Crystal & Space group & System & Theory & Remark & Result \\
\hline
3C-carborundum & F-43m & nearest-neighbor Ge_Si–Vac_Si pair, in the most stable geometry along its diffusion pathway & r²SCAN & a rival form or path lies close; not checked against measurements & relaxation volume in charge state -1 with the Fermi level at the valence band maximum 5.5 Å3; trace of the relaxation volume tensor for q = -1, EF at the CBM 5.9 Å3 \\
clean TiN(100) surface & - & surface N atom (bonded to 5 Ti, and to Al of the adsorbate; 0.2 Å above the adsorbate-free surface's top heavy atom) beside intact adsorbed AlMeCl2, 0.86 nm⁻² coverage & r2SCAN on r2SCAN+rVV10 geometries & - & Bader charge on N in the ground state -2.04 e; Q_Bader of N (final state, incl. core-hole charge) -1.65 e \\
Au adatom on bare InAs(110) & - & - & transition-state theory on HSE06//r2SCAN+rVV10 with r2SCAN+rVV10's prefactor & the same calculation in r2SCAN+rVV10 missed its lab check on barriers; the adatom is metastable, as it's lower once it enters or rearranges the surface; the saddle lies beneath the surface; the program warned about an electronic state; the prefactor is assumed, and may be tenfold off & surface-diffusion hop rate per path, second-lowest-barrier direction, 25 °C 1.7e-06 s⁻¹; surface-diffusion hop rate per path, second-lowest-barrier direction, 100 °C 0.0064 s⁻¹; surface-diffusion hop rate per path, second-lowest-barrier direction, 250 °C 79 s⁻¹; surface-diffusion hop rate per path, second-lowest-barrier direction, 400 °C 15000 s⁻¹ \\
HCl-induced Sn–O bond scission in SnF3-OSi(OH)3 (a cluster representing tin silicate) in water & - & reactants plus 3 explicit H2O, preformed etchant complex conc. 1 M, incoming group attaches to the metal first & PBE0-D3(BJ)/SMD//B3LYP-D4 & this method missed its lab check; includes the metal's uptake of water; the metal may hold too few waters; forms with a further bridge, which can be much lower, were left out & ΔG of the reactant complex vs. separated reactants (25 °C) -92.7 kJ mol⁻¹; ΔG of TS1 for Sn-Cl bond formation at 25 °C with respect to the separate reactants -47.1 kJ mol⁻¹; G(first intermediate) − G(separated reactants) at 25 °C (intermediate with the bond intact and a new non-water group on the metal) -127.2 kJ mol⁻¹; Gibbs free energy change from the isolated reactants to the second transition state (hydrogen transfer) at 25 °C -124.0 kJ mol⁻¹; free energy of intermediate 2, with the bond unbroken and a new non-aqua ligand on the metal centre, relative to the isolated reactants at 25 °C -124.9 kJ mol⁻¹; Gibbs free energy change from the isolated reactants to transition state 3 (tin–oxygen bond scission) at 25 °C -73.3 kJ mol⁻¹ \\
nickel monogermanide (NiGe) & Pnma & MnP structure with b < a < c, sheared on the (101) plane in the [010] direction, remaining stresses relaxed to zero & r²SCAN & the structure may change to another form before the highest stress & Cauchy shear stress at 21% shear strain 9.90 GPa; Cauchy shear stress at 21.4% shear strain 9.67 GPa; Cauchy shear stress at 22.8% shear strain 8.38 GPa; Cauchy shear stress at 24.5% shear strain 9.14 GPa \\
CaF2 & Fm-3m & interstitial H next to interstitial H, charge 0, D3d symmetry, local vibrational mode: the highest of 3, mainly a stretch of H-H & r²SCAN & - & wave number within the harmonic approximation 4548 cm-1; harmonic vibrational frequency of the doubly deuterated defect (both H → D) 3217 cm-1 \\
amorphous GaZnO_x (Ga/Zn = 1/2) & - & O atom (bonded to 1 Ga and 3 Zn; 3.81 Å from the defect) at an O vacancy holding one H (charge +1; as H on metal; the missing O was bonded to 1 Ga and 3 Zn; nearest metals Zn at 1.7 Å, Zn at 2.3 Å, Zn at 2.5 Å, Zn at 2.6 Å and Ga at 3.3 Å) & r²SCAN & such values missed their lab check; a learned potential made the glass; includes a lasting rearrangement of the glass & electric quadrupole coupling constant C_Q of the O-17 nucleus -2.39 MHz; asymmetry parameter of the nuclear quadrupole interaction 0.15 \\
the aqueous cleavage of the Sn-N bond of Sn(OH)3-NHSn(OH)3 (a cluster model of the oxidised surface of a nitride of Sn) by acid hydrolysis with H3O⁺ & - & 3 further explicit waters, etchant at 1 mol/L, hydrolysis & B3LYP-D4/C-PCM & this method missed its lab check; rough, as its top isn't a saddle; the metal has fewer neighbors than in many solids, so may react far more easily than its film; the metal may hold too few waters; ωB97M-V's barriers on metals are below measured ones; forms with a further bridge, which can be much lower, were left out & ΔG(lower → upper point) at T = 25 °C using the barrier-determining pair from ωB97M-V 56.2 kJ mol⁻¹ \\
reaction CH3CH2OH* + O* → CH3CH2O* + OH* on Mo(110) precovered with 10.7 O per nm² & - & in-plane cell area 1.12 nm² & r2SCAN+rVV10//rev-vdW-DF2 & the same calculation in rev-vdW-DF2 missed its lab check on clean surfaces' barriers; the layer has a lower arrangement that the search missed; the layer rearranges into a higher form than its reference, and a lower one may exist & Ea relative to separately adsorbed reactants 0.69 eV; reverse activation barrier from the separately adsorbed products 1.43 eV; transition-state destabilisation relative to the clean surface, both energies referenced to the gas (positive = less stable) 0.77 eV \\
surface step Ru(acac)2(CO)2* → Ru(CH3C(O)CHC(CH2)O)(acac)(CO)2* + H* on a slab of Ru(0001) carrying 7.5 preadsorbed O atoms per nm² & - & 1.59 nm² cell, acac: acetylacetonate & r2SCAN+rVV10//rev-vdW-DF2 & the same calculation in rev-vdW-DF2 missed its lab check on clean surfaces' barriers; any barrier to entering the layer is left out & transition-state energy relative to the gas-phase reactant -2.57 eV \\
low quartz (silicon(IV) oxide) & - & nearest-neighbor Sn_Si–Li_i pair, charge 0, spin 1/2, about C1 symmetry, nucleus: O with 1 Si at 1.59 Å and 1 Sn at 1.97 Å, 1.97 Å from the atom with the most spin & DD-PBE0 on HSE06 geometries & - & isotropic part of the ¹⁷O hyperfine tensor -120 MHz; anisotropic ¹⁷O hyperfine coupling constant b (A∥ = a + 2b) -22.2 MHz; ¹⁷O quadrupolar coupling constant CQ -4.47 MHz; integrated spin magnetization in the atom's Voronoi volume 0.135 electrons \\
carbon (C) & Fd-3m & nearest-neighbor S_C–Vac_C pair, charge -1, spin 1/2, about D3d symmetry, nucleus: C with 4 C at 1.54 to 1.55 Å, 3.18 Å from the atom with the most spin, mean of 6 alike & r2SCAN on HSE06 geometries & in a test radical the isotropic part was over 25% off the all-electron value & A_iso(¹³C) 7.58 MHz; b(¹³C) (where A∥ = a + 2b) 0.50 MHz \\